DFT results

monoclinic HfO2 (P21/c), F on O's site next to a vacancy of O, on the O site with 4 Hf neighbours at a mean 2.20 Å and the O site with 3 Hf neighbours at a mean 2.08 Å, net spin 1 μB at charge +2 and 0 μB at charge +1, in a metastable form at charge +2
functional: DD-r2SCAN
remark: the pair isn't bound at some charges; such barriers missed their lab check, and real ones can be far lower
classical capture barrier from the configuration-coordinate curves (electron capture at charge +2): 0.71 eV
Marcus capture barrier (electron capture at charge +2): 0.65 eV